With r2SCAN+rVV10 with HSE06 band edges, we obtain for PbS(111) on a ZnGeO3(0001) substrate a conduction offset (film less substrate) of -1.25 eV.

With r2SCAN+rVV10 with HSE06 band edges, we obtain for LaN(100) on a PbSe(100) substrate (remark: this method missed its lab check) a conduction offset (film less substrate) of -0.09 eV.

Calculations on Ia-3 Dy2O3(110) on Fm-3m PbSe(110) with r2SCAN+rVV10 with HSE06 band edges (remark: 4f levels left out; this method missed its lab check) yield a conduction offset (film less substrate) of 2.98 eV.

Calculations on R-3m CdCl2(0001) on I4/mmm Bi2O2Te(101) with r2SCAN+rVV10 with HSE06 band edges (remark: this method missed its lab check) yield a conduction offset (film less substrate) of 0.19 eV.

With r2SCAN+rVV10 with HSE06 band edges, we obtain for PbS(100) on a CrN(100) substrate a conduction offset (film less substrate) of -1.32 eV.

With r2SCAN+rVV10 with HSE06 band edges, we obtain for Pmc21 AlInN2(010) [wurtzite (10-10)] on Fm-3m PbTe(100) (remark: this method missed its lab check) a conduction offset (film less substrate) of 0.90 eV.

With r2SCAN+rVV10 with HSE06 band edges, we obtain for I4/mmm Bi2O2Te(112) on Cmc21 Si2N2O(100) a conduction offset (film less substrate) of -3.61 eV.

With r2SCAN+rVV10 with HSE06 band edges, we obtain for PbS(100) on an orthorhombic BaTiO3(100) substrate (remark: this method missed its lab check) a conduction offset (film less substrate) of -0.39 eV.

With r2SCAN+rVV10 with HSE06 band edges, we obtain for Bi12GeO20(100) on a Rb2PbCl6(100) substrate (remark: this method missed its lab check) a conduction offset (film less substrate) of 1.96 eV.

Calculations on Fm-3m PbTe(100) on P-31m CaSb2O6(10-12) with r2SCAN+rVV10 with HSE06 band edges (remark: this method missed its lab check) yield a conduction offset (film less substrate) of -1.20 eV.

Calculations on Bi2Se3O10(100) on a PtS(112) substrate with r2SCAN+rVV10 with HSE06 band edges (remark: this method missed its lab check) yield a conduction offset (film less substrate) of 0.51 eV.

With r2SCAN+rVV10 with HSE06 band edges, we obtain for BiAlO3(11-20) on a MgSc2S4(110) substrate (remark: this method missed its lab check) a conduction offset (film less substrate) of 0.20 eV.

With r2SCAN+rVV10 with HSE06 band edges, we obtain for La2SiO5(010) on a PbTe(100) substrate (remark: this method missed its lab check) a conduction offset (film less substrate) of 3.51 eV.

Calculations on BiInO3(100) on a ZnSe(110) substrate with r2SCAN+rVV10 with HSE06 band edges (remark: this method missed its lab check) yield a conduction offset (film less substrate) of -0.32 eV.

With r2SCAN+rVV10 with HSE06 band edges, we obtain for Dy2O3(110) on a PbS(100) substrate (remark: 4f levels left out; this method missed its lab check) a conduction offset (film less substrate) of 2.47 eV.

With r2SCAN+rVV10 with HSE06 band edges, we obtain for PdSe2(001) on a Li3TaO4(001) substrate (remark: this method missed its lab check) a conduction offset (film less substrate) of -3.32 eV.

With r2SCAN+rVV10 with HSE06 band edges, we obtain for Mg3Sb2(0001) on a PoO2(111) substrate (remark: this method missed its lab check) a conduction offset (film less substrate) of 0.56 eV.

With hybrid DFT (HSE06), we obtain for I-42d ZnSnP2(110) on F-43m SiGe(110) (remark: not checked against measurements) a conduction offset (film less substrate) of 0.11 eV.

With r2SCAN+rVV10 with HSE06 band edges, we obtain for SiGe(110) on a GaP(110) substrate (remark: not checked against measurements) a conduction offset (film less substrate) of -0.37 eV.

With r2SCAN+rVV10 with HSE06 band edges, we obtain for PdSe2(001) on a Sc2O2S(0001) substrate a conduction offset (film less substrate) of -2.02 eV.

With r2SCAN+rVV10 with HSE06 band edges, we obtain for Nb2O5(100) on a Bi2O2Te(112) substrate (remark: this method missed its lab check) a conduction offset (film less substrate) of 0.41 eV.

With r2SCAN+rVV10 with HSE06 band edges, we obtain for I-4 Cu2ZnGeTe4(100) on Pnma BiCuS2(001) (remark: this method missed its lab check) a conduction offset (film less substrate) of 0.33 eV.

With r2SCAN+rVV10 with HSE06 band edges, we obtain for Ag5SbS4(010) on a PbSe(111) substrate (remark: this method missed its lab check) a conduction offset (film less substrate) of -0.26 eV.

Calculations on Bi2O2Se(112) on an Ag2MoO4(111) substrate with r2SCAN+rVV10 with HSE06 band edges yield a conduction offset (film less substrate) of -1.60 eV.

With r2SCAN+rVV10 with HSE06 band edges, we obtain for CdCN2(01-12) on a BiOCl(001) substrate (remark: this method missed its lab check) a conduction offset (film less substrate) of 3.47 eV.

Calculations on PtAs2(100) on a Zn2SnO4(001) [spinel (100)] substrate with r2SCAN+rVV10 with HSE06 band edges (remark: this method missed its lab check) yield a conduction offset (film less substrate) of 0.11 eV.

Calculations on P41212 SiO2(100) on Fm-3m PbS(100) with r2SCAN+rVV10 with HSE06 band edges (remark: this method missed its lab check) yield a conduction offset (film less substrate) of 2.97 eV.

With r2SCAN+rVV10 with HSE06 band edges, we obtain for I-42m Cu2ZnSiTe4(001) on I4mm Pb2ZrTiO6(110) [perovskite (100)] (remark: this method missed its lab check) a conduction offset (film less substrate) of -0.78 eV.

With r2SCAN+rVV10 with HSE06 band edges, we obtain for P4bm Ba2TiSi2O8(100) on Cmc21 Bi2GeO5(110) (remark: this method missed its lab check) a conduction offset (film less substrate) of 1.25 eV.

With r2SCAN+rVV10 with HSE06 band edges, we obtain for Bi2Se3O10(110) on a RbCl(100) substrate (remark: this method missed its lab check) a conduction offset (film less substrate) of -2.20 eV.